First-principles data

a single In adatom at an A step (with a square microfacet) of Ag(111) | transition-state theory on RPBE with r²SCAN+rVV10's prefactor (remark: the same calculation in r2SCAN+rVV10 missed its lab check on barriers) | interlayer mass-transport rate per path, hopping mechanism, downward, at 25 °C: 3.7e+08 s⁻¹ | interlayer mass-transport rate per path, hopping mechanism, downward, at 100 °C: 1.8e+09 s⁻¹ | interlayer mass-transport rate per path, hopping mechanism, downward, at 250 °C: 1.1e+10 s⁻¹ | interlayer mass-transport rate per path, hopping mechanism, downward, at 400 °C: 2.9e+10 s⁻¹
a single Co adatom at an A step (with a square microfacet) of Mg(0001) | transition-state theory on RPBE with r²SCAN+rVV10's prefactor (remark: the same calculation in r2SCAN+rVV10 missed its lab check on barriers; the adatom is metastable, as it's lower once it enters or rearranges the surface) | interlayer mass-transport rate per path, hopping mechanism, downward, at 25 °C: 280000 s⁻¹ | interlayer mass-transport rate per path, hopping mechanism, downward, at 100 °C: 7.3e+06 s⁻¹ | interlayer mass-transport rate per path, hopping mechanism, downward, at 250 °C: 3e+08 s⁻¹ | interlayer mass-transport rate per path, hopping mechanism, downward, at 400 °C: 2.4e+09 s⁻¹
Mn monomer at a close-packed step on Rh(100) | transition-state theory on RPBE with PBEsol's prefactor (remark: the same calculation in r2SCAN+rVV10 missed its lab check on barriers) | interlayer mass-transport rate per path, hopping mechanism, downward, at 25 °C: 0.00097 s⁻¹ | interlayer mass-transport rate per path, hopping mechanism, downward, at 100 °C: 1.3 s⁻¹ | interlayer mass-transport rate per path, hopping mechanism, downward, at 250 °C: 5000 s⁻¹ | interlayer mass-transport rate per path, hopping mechanism, downward, at 400 °C: 480000 s⁻¹
isolated Ag adatom at the A-type step (square microfacet) of Cu(111) | transition-state theory on PBEsol with r²SCAN+rVV10's prefactor (remark: the same calculation in r2SCAN+rVV10 missed its lab check on barriers) | interlayer mass-transport rate per path, hopping mechanism, downward, at 25 °C: 1100 s⁻¹ | interlayer mass-transport rate per path, hopping mechanism, downward, at 100 °C: 75000 s⁻¹ | interlayer mass-transport rate per path, hopping mechanism, downward, at 250 °C: 8.9e+06 s⁻¹ | interlayer mass-transport rate per path, hopping mechanism, downward, at 400 °C: 1.3e+08 s⁻¹
a single Al adatom at a B step (with a triangular microfacet), with Ti in every second site of its edge, of Al(111) | transition-state theory on PBEsol (remark: the same calculation in r2SCAN+rVV10 missed its lab check on barriers; the added element's arrangement is assumed) | interlayer mass-transport rate per path, hopping mechanism, downward, at 25 °C: 840000 s⁻¹ | interlayer mass-transport rate per path, hopping mechanism, downward, at 100 °C: 1.7e+07 s⁻¹ | interlayer mass-transport rate per path, hopping mechanism, downward, at 250 °C: 5.4e+08 s⁻¹ | interlayer mass-transport rate per path, hopping mechanism, downward, at 400 °C: 3.7e+09 s⁻¹
Al/Zn(0001) (single adatom, B step, triangular microfacet) | transition-state theory on PBEsol with r²SCAN+rVV10's prefactor (remark: the same calculation in r2SCAN+rVV10 missed its lab check on barriers; the adatom is metastable, as it's lower once it enters or rearranges the surface) | interlayer mass-transport rate per path, hopping mechanism, downward, at 25 °C: 13000 s⁻¹ | interlayer mass-transport rate per path, hopping mechanism, downward, at 100 °C: 640000 s⁻¹ | interlayer mass-transport rate per path, hopping mechanism, downward, at 250 °C: 5.5e+07 s⁻¹ | interlayer mass-transport rate per path, hopping mechanism, downward, at 400 °C: 6.5e+08 s⁻¹
Sb/Au(111) (single adatom, B step, triangular microfacet) | transition-state theory on PBEsol with r²SCAN+rVV10's prefactor (remark: the same calculation in r2SCAN+rVV10 missed its lab check on barriers) | interlayer mass-transport rate per path, hopping mechanism, downward, at 25 °C: 1.3 s⁻¹ | interlayer mass-transport rate per path, hopping mechanism, downward, at 100 °C: 400 s⁻¹ | interlayer mass-transport rate per path, hopping mechanism, downward, at 250 °C: 260000 s⁻¹ | interlayer mass-transport rate per path, hopping mechanism, downward, at 400 °C: 9.7e+06 s⁻¹
a single Au adatom at an A step (with a square microfacet) of Os(0001) | transition-state theory on PBEsol with r²SCAN+rVV10's prefactor (remark: the same calculation in r2SCAN+rVV10 missed its lab check on barriers; only a scale, as the barrier is under 3 kT) | interlayer mass-transport rate per path, hopping mechanism, downward, at 400 °C: 9.9e+10 s⁻¹